Calculated properties

DFT-r2SCAN gives RhOs2CeB2 (Cmmm, no. 65) a maximum on-site magnetic moment of 0.48 μ_B, a spontaneous magnetization of 0.07 T, an absolute value of the spin polarization at E_F of 50 % and a ferromagnetic stabilization energy relative to the lowest competing magnetic order of 0.0 meV per magnetic atom.

DFT-r2SCAN gives TlPd2Dy5 (I4/mcm, no. 140) (remark: 4f moments left out; the magnetic order is undecided) a maximum on-site magnetic moment of 0.05 μ_B, a spontaneous magnetization of 0.04 T and an absolute value of the spin polarization at E_F of 2 %.

DFT-PBE gives Sc3BaSb2 (P4/nmm, no. 129) a maximum on-site magnetic moment of 0.23 μ_B, a spontaneous magnetization of 0.00 T, an absolute value of the spin polarization at E_F of 0.0 % and a ferromagnetic stabilization energy relative to the lowest competing magnetic order of -2 meV per magnetic atom.

DFT-r2SCAN gives Mo6ScS8 (P-1, no. 2) a maximum on-site magnetic moment of 0.19 μ_B, a spontaneous magnetization of 0.00 T, an absolute value of the spin polarization at E_F of 0.0 % and a ferromagnetic stabilization energy relative to the lowest competing magnetic order of -4 meV per magnetic atom.

DFT-r2SCAN predicts that Cd3Lu2Gd (P4/mmm, no. 123) has a maximum on-site magnetic moment of 7.41 μ_B, a spontaneous magnetization of 0.62 T, an absolute value of the spin polarization at E_F of 18 % and a ferromagnetic stabilization energy relative to the lowest competing magnetic order of 5 meV per magnetic atom.

r2SCAN+rVV10 gives Mo4LiB4 (P-4m2, no. 115) (remark: the magnetic order is undecided) a maximum on-site magnetic moment of 0.15 μ_B, a spontaneous magnetization of 0.00 T, an absolute value of the spin polarization at E_F of 0.0 % and a ferromagnetic stabilization energy relative to the lowest competing magnetic order of -3 meV per magnetic atom.

DFT-r2SCAN predicts that Ga2CoY (Cmcm, no. 63) has a maximum on-site magnetic moment of 0.92 μ_B, a spontaneous magnetization of 0.00 T, an absolute value of the spin polarization at E_F of 0.0 % and a ferromagnetic stabilization energy relative to the lowest competing magnetic order of -14 meV per magnetic atom.

DFT-r2SCAN gives VTa3B8 (P6/mmm, no. 191) a maximum on-site magnetic moment of 1.08 μ_B, a spontaneous magnetization of 0.12 T, an absolute value of the spin polarization at E_F of 6 % and a ferromagnetic stabilization energy relative to the lowest competing magnetic order of 39 meV per magnetic atom.

DFT-r2SCAN gives GdCu2 (P6/mmm) a maximum on-site magnetic moment of 7.12 μ_B, a spontaneous magnetization of 0.00 T, an absolute value of the spin polarization at E_F of 0.0 % and a ferromagnetic stabilization energy relative to the lowest competing magnetic order of -11 meV per magnetic atom.

DFT-r2SCAN gives Ac2YGdO6 (P21/c, no. 14) (remark: the magnetic order is undecided) a maximum on-site magnetic moment of 6.85 μ_B, a spontaneous magnetization of 0.50 T and a ferromagnetic stabilization energy relative to the lowest competing magnetic order of 0.0 meV per magnetic atom.

DFT-r2SCAN predicts that Rh4Al3Ge (Im-3m) (remark: the magnetic order is undecided) has a maximum on-site magnetic moment of 0.18 μ_B, a spontaneous magnetization of 0.08 T, an absolute value of the spin polarization at E_F of 38 % and a ferromagnetic stabilization energy relative to the lowest competing magnetic order of 1 meV per magnetic atom.

DFT-r2SCAN predicts that Fe2SiP (P21, no. 4) has a maximum on-site magnetic moment of 0.66 μ_B, a spontaneous magnetization of 0.27 T, an absolute value of the spin polarization at E_F of 1 % and a ferromagnetic stabilization energy relative to the lowest competing magnetic order of 21 meV per magnetic atom.

r2SCAN+rVV10 predicts that GdBrCl2 (Cmcm, no. 63) (remark: the magnetic order is undecided) has a maximum on-site magnetic moment of 6.98 μ_B, a spontaneous magnetization of 0.80 T and a ferromagnetic stabilization energy relative to the lowest competing magnetic order of 0.0 meV per magnetic atom.

r2SCAN+U predicts that FeMnSr2O6 (R3m, no. 160) has a maximum on-site magnetic moment of 3.79 μ_B, a spontaneous magnetization of 0.39 T and a ferromagnetic stabilization energy relative to the lowest competing magnetic order of -15 meV per magnetic atom.

DFT-r2SCAN gives MnHfN2 (P2/c) a maximum on-site magnetic moment of 4.08 μ_B, a spontaneous magnetization of 0.00 T and a ferromagnetic stabilization energy relative to the lowest competing magnetic order of -87 meV per magnetic atom.

DFT-r2SCAN predicts that CoScSb (Pnma, no. 62) has a maximum on-site magnetic moment of 1.23 μ_B, a spontaneous magnetization of 0.21 T, an absolute value of the spin polarization at E_F of 8 % and a ferromagnetic stabilization energy relative to the lowest competing magnetic order of 40 meV per magnetic atom.